First-principles data

## Y2Zn3In3 (space group Pmmm)
r²SCAN results
resistivity–mean free path product along the worst axis: 16.8 ×10⁻¹⁶ Ω m²

## MnCoGe (space group Ima2)
r²SCAN results
resistivity–mean free path product along the worst axis: 50.7 ×10⁻¹⁶ Ω m²
spin polarization P of the electric current: 77 %

## Y4Cu3Ag (space group Pmmm)
r²SCAN results
resistivity–mean free path product along the worst axis: 13.4 ×10⁻¹⁶ Ω m²

## Tm2Ru3Ge5 (space group Ibam)
r²SCAN results
resistivity–mean free path product along the worst axis: 228 ×10⁻¹⁶ Ω m²

## HfAgB (space group P-3m1)
r²SCAN results
resistivity–mean free path product along the worst axis: 26.6 ×10⁻¹⁶ Ω m²

## Sc2ZrCo3 (space group P-3m1)
r²SCAN results
resistivity–mean free path product along the worst axis: 16.8 ×10⁻¹⁶ Ω m²
spin polarization P of the electric current: 47 %

## Mg2Zn6Ga (space group P-3m1)
r²SCAN results
resistivity–mean free path product along the worst axis: 16.4 ×10⁻¹⁶ Ω m²

## Ca3Ga2Si2 (space group C2/m)
r²SCAN results
resistivity–mean free path product along the worst axis: 49.2 ×10⁻¹⁶ Ω m²

## Mg3In8 (space group C2/m)
r²SCAN results
resistivity–mean free path product along the worst axis: 11.6 ×10⁻¹⁶ Ω m²

## Y2PdCu3Al4 (space group P-4m2)
r²SCAN results
resistivity–mean free path product along the worst axis: 16.7 ×10⁻¹⁶ Ω m²

## CaIr2AlSi (space group P4/nmm)
r²SCAN results
resistivity–mean free path product along the worst axis: 18.3 ×10⁻¹⁶ Ω m²

## LaPt2O4 (space group I41/a)
r²SCAN results
resistivity–mean free path product along the worst axis: 122 ×10⁻¹⁶ Ω m²

## FeNiIr6 (space group P4/mmm)
r²SCAN results
resistivity–mean free path product along the worst axis: 9.23 ×10⁻¹⁶ Ω m²
spin polarization P of the electric current: -2 %

## Mg2Pt3In2 (space group R-3m)
r²SCAN results
resistivity–mean free path product along the worst axis: 58.2 ×10⁻¹⁶ Ω m²

## CaCuAl (space group Pbcm)
r²SCAN results
resistivity–mean free path product along the worst axis: 28.6 ×10⁻¹⁶ Ω m²

## Ca2PdPt3Ga4 (space group P-4m2)
r²SCAN results
resistivity–mean free path product along the worst axis: 25.9 ×10⁻¹⁶ Ω m²